ωB97X-D3(BJ) run on gaseous MnCp(CO)(PF3)⁺, quartet, cation of: carbonyl(cyclopentadienyl)(trifluorophosphine)manganese (remark: a ground state's spin is unsure) finished: shortest Mn–C bond length (central atom to ligand) = 1.967 Å, longest centre–ligand distance r_max(Mn–C) = 2.214 Å, Mn–P distance = 2.289 Å, C–Mn–Cg angle (Cg = Cp ring centroid) = 132 °, C-Mn-P bond angle = 99 °, Cp–Mn–P bond angle = 129 °